First-principles data

An isolated sheet of ZrS2 (zirconium disulphide) was studied in LDA, where its average electron effective mass equals 0.50 m0.
Within PBEsol, HgCd2Se3 (P3m1) (fixed Cd2HgS3 cell) (remark: doubtful: the gap is so narrow that the bands may be crossed or inverted) is found to have a calculated Eg^dir of 0.043 eV.
HfV2C2 (R-3m) was studied in PBEsol, where its mean atomic volume equals 11.4 Å3/atom.
NbHfCGe (P-3m1) was studied in PET-OMAD-S (machine-learned potential), where its G_VRH equals 88.71 GPa, its Young's modulus E in the Hill approximation equals 224.6 GPa, its elastic constant C11 equals 262.0 GPa, its elastic constant C12 equals 98.55 GPa, its elastic constant C13 equals 123.4 GPa and its elastic constant C33 equals 226.4 GPa.
ordered Hf0.5Ti0.5Zr2In2 (P4/m) was studied in r2SCAN, where its spin polarization around the Fermi energy equals -11.90 %.
Within PET-OMat-S (machine-learned potential), GaCuSi2O6 (R3) (external pressure of 10 GPa) is found to have a mean atomic volume of 8.8 Å3/atom.
Within r2SCAN, BiSr2SbO6 (R-3) (fixed Ca2BiSbO6 cell) is found to have an average electron effective mass of 0.47 m0.
Within r2SCAN, AlGaSTeSe (P1) (43% unlike-species pairs, P1 ordering) is found to have an energy per atom referenced to the P1-ordered phase with 71% unlike pairs of 5.243 meV atom⁻¹.
Within r2SCAN, Pb4N2HBr (R-3m) is found to have a mean atomic volume of 20.7 Å3/atom.
MoZrCN (R3m) (external pressure of 6 GPa) was studied in r2SCAN, where its change in cell volume equals -2.015 %.
FeRh3Ni3 (I4mm) (on the lattice of FeCo3Ni3) was studied in HSE06, where its calculated band gap equals 0.00 eV.
Zn3Pd5 (Cmmm) ((010)-plane biaxial strain: +1.5%) was studied in r2SCAN, where its mean atomic volume equals 14.5 Å3/atom.
CuAuBrI (P3m1) was studied in PBEsol, where its mean atomic volume equals 27.0 Å3/atom.
Within HSE06, Zr6CN4O (C2) (+3% (001) biaxial strain, out-of-plane dimension fixed) is found to have a density of electronic states g(E) within roughly 0.4 eV on either side of the Fermi level of 0.244 states/eV per atom, an E_strained − E_unstrained of 37.32 meV atom⁻¹ and a direction-averaged in-plane stress σip (positive for tension) of 15.42 GPa.
Within r2SCAN, Ni9PdCo2 (P4/mmm) is found to have a density of electronic states g(E) within roughly 0.4 eV on either side of the Fermi level of 1.109 states/eV per atom, a spin polarization around the Fermi energy of -73.76 % and a maximum atom-resolved spin moment of 2.029 μB.
Within r2SCAN, Ti3Zr3N (P1) (external pressure of 1.5 GPa) is found to have an a of 4.922 Å, a unit-cell parameter b of 5.213 Å, a c-axis lattice parameter of 5.489 Å, a D_calc of 5.728 g/cm^3, a ⟨dNN⟩ of 2.145 Å and a shortest Zr–X distance (X in the first shell) of 2.214 Å.
Within r2SCAN, HfMoN2 (P-6m2) is found to have an a of 3.158 Å, a c-axis lattice parameter of 10.22 Å, a D_calc of 11.38 g/cm^3, a ⟨dNN⟩ of 2.192 Å, a shortest N–X distance (X in the first shell) of 2.137 Å and a distance from N to its farthest first-shell neighbor of 2.334 Å.
SiI3At (Pmn2_1) (external pressure of 6 GPa) was studied in HSE06+D3, where its average electron effective mass equals 0.41 m0.
RuNb3 (Cmcm) ((001)-plane biaxial strain: +1%) was studied in r2SCAN, where its distance from Nb to its farthest first-shell neighbor equals 2.823 Å and its (001) out-of-plane strain equals -1.006 %.
Bi2AuAgSr2 (P-4m2) (under uniaxial strain of -2% in the [100] direction) was studied in HSE06, where its E_strained − E_unstrained equals 1.887 meV atom⁻¹ and its uniaxial stress (tension positive) equals -1.016 GPa.
Within LDA, In3Se4 (R-3m) (at 1 GPa) is found to have a density of electronic states g(E) within roughly 0.2 eV on either side of the Fermi level of 0.163 states/eV per atom.
WNb6TaC4 (P3m1) (external pressure of 8 GPa) was studied in MS0, where its density of electronic states g(E) within roughly 0.4 eV on either side of the Fermi level equals 0.386 states/eV per atom.
Cu2Ta (Immm) (fixed VCu2 cell) was studied in HSE06, where its density of electronic states g(E) within roughly 0.2 eV on either side of the Fermi level equals 0.278 states/eV per atom and its Fermi velocity averaged over the Fermi surface equals 6.203 10⁵ m/s.
Within MGGAC, FeWSc (Imma) is found to have a calculated band gap of 0.00 eV.